LaCuTa2O7Cl [P4/mmm] was studied in MS0, where its magnetic moment equals 0.00 Bohr magnetons per atom.
Within vdW-DF3-opt2, C₁₂H₁₀Cl₂CdN₂O₄ [P-1] is found to have a computed Eg of 2.35 eV.
Ta₃WO₆ [R3] was studied in PET-OMAD-S (machine-learned potential), where its polycrystalline shear modulus in the Voigt-Reuss-Hill approximation equals 103.2 GPa, its VRH Young's modulus equals 272.9 GPa, its elastic constant C11 equals 333.6 GPa, its elastic constant C12 equals 199.8 GPa, its elastic constant C13 equals 206.0 GPa and its elastic constant C33 equals 417.5 GPa.
Fe2AgS4 [Fd-3m] was studied in SevenNet-0 (machine-learned potential) (remark: not the ground state), where its polycrystalline shear modulus in the Voigt-Reuss-Hill approximation equals 21.42 GPa, its VRH Young's modulus equals 60.11 GPa, its elastic constant C11 equals 124.4 GPa, its elastic constant C12 equals 92.95 GPa, its elastic constant C44 equals 26.35 GPa and its Poisson's ratio (Hill) equals 0.403.
ZnGeSe [P3m1] was studied in HSE06, where its computed Eg equals 0.00 eV.
Within PBEsol, GdNi₄Ga₂Al [R-3m] is found to have a wavenumber of the lowest-lying optical phonon at the Brillouin zone centre (negative if imaginary) of 86.67 cm⁻¹.
ScZr₂Cu₃Al₃ [Amm2] was studied in r²SCAN, where its V/N equals 16.5 Å3/atom.
Ru₂RhAl₄ [R-3m] was studied in HSE06, where its elastic constant C33 equals 306.1 GPa, its elastic constant C44 equals 58.14 GPa, its Poisson's ratio (Hill) equals 0.314, its polycrystalline longitudinal elastic wave velocity vl equals 6.412 km s⁻¹, its vt (polycrystal) equals 3.340 km s⁻¹ and its θD^el equals 456.3 K.
NbRh2Co [Ama2] was studied in HSE06, where its computed Eg equals 0.00 eV.
Within LDA, NbSeSH [R3m] (-3% uniaxial strain along [11-20]) is found to have a hole conductivity effective mass (directional harmonic mean) of 0.751 m0.
Within MACE-MPA-0 (machine-learned potential), Mo₂RhNi [Pmmn] is found to have a ΔHf of -0.10 eV atom⁻¹.
Sr₂PtCoSi₂ [P-4m2] (+0.8% biaxial strain in the (001) plane) was studied in OFR2, where its computed Eg equals 0.00 eV.
Within PBEsol, CoNiCu₃Al₅ [P4mm] is found to have a cell length a of 2.899 Å, a lattice constant c of 14.63 Å, a ρ of 5.986 g/cm³ and an average nearest-neighbor distance of 2.498 Å.
Within r²SCAN, SrMnNiGe₂ [C2] (remark: doubtful: it includes the strain energy of another functional's geometry) is found to have a ΔHf of -0.40 eV atom⁻¹.
Within r2SCAN+D3(BJ), zirconium ditelluride [P6₃mc] (+1.2% uniaxial strain along [11-20]) is found to have a density of states within about 0.2 eV of the Fermi energy of 0.240 states/eV per atom, a strain energy of 0.961 meV atom⁻¹ and an applied uniaxial stress (σ > 0 for tension) of 0.831 GPa.
Within HSE06, manganese molybdate [P4/nbm] (remark: not the ground state) is found to have a largest local spin magnetic moment μ_spin of 4.599 μ_B and a median of the optical transition energies of 7.406 eV.
Y₂Pt₄ZnGa₃ [P-4m2] (-1.2% uniaxial strain along [110]) was studied in r²SCAN, where its mean transverse normal strain equals 0.403 %.
XeC2O4F2 [C2/m] (at 0.5 GPa) was studied in HSE06+D3(BJ) (remark: doubtful), where its hole conductivity effective mass (directional harmonic mean) equals 5.485 m0.
ordered In₀.₂Al₀.₈As₀.₈Sb₀.₂ [I-4m2] was studied in r²SCAN, where its median of the optical transition energies equals 4.443 eV.
Fe7Si2O12 [C2/c] was studied in r²SCAN, where its wavenumber of the lowest-lying optical phonon at the Brillouin zone centre (negative if imaginary) equals -53.08 cm⁻¹.
Within RPA@PBEsol, RuIrCo [P3m1] (remark: doubtful: it includes the strain energy of another functional's geometry) is found to have a ΔHf of 0.02 eV atom⁻¹.
Within r2SCANh, K2NiF4-type strontium orthotitanate is found to have a computed Eg^dir of 3.395 eV.
Within RPA@r2SCAN, Sb₂B₂P₃As [P3m1] is found to have a ΔHf of 0.02 eV atom⁻¹.
Within BEEF-vdW, RhCo4Ga5 [P4/mmm] is found to have a magnetic moment of 0.08 Bohr magnetons per atom.
LaAg₂O₄ [I4₁/a] (+1.5% biaxial strain in the (001) plane) was studied in HSE06, where its computed Eg equals 0.00 eV.
Within PBEsol, NpSbTe [P4/nmm] is found to have a V/N of 26.5 Å3/atom.
Within r²SCAN, RuFeP4 [P2/m] (+1% biaxial strain in the (001) plane) is found to have a me* of 1.17 m0.
AgTlO₂ [R-3m] was studied in PBEsol, where its V/N equals 16.1 Å3/atom.
Within PBEsol+DMFT, MnCoGe [I4mm] is found to have a largest lasting magnetic moment of any d shell in the paramagnetic regime of 2.458 μ_B and a largest instantaneous d-electron local moment of 2.924 μ_B.
ordered Sn₀.₅Si₀.₅O₂ [F-43m] was studied in SevenNet-l3i5 (machine-learned potential) (remark: without LO-TO splitting), where its ω_max(Γ) equals 1042 cm⁻¹.
Cd₄Mg₃S₆Se [R3m] was studied in PET-MAD-S 1.6 (machine-learned potential), where its bulk modulus K equals 57 GPa.
Within SevenNet-l3i5 (machine-learned potential), Hf₄NbC₅ [I4/m] (remark: without LO-TO splitting) is found to have an ω_max(Γ) of 623 cm⁻¹.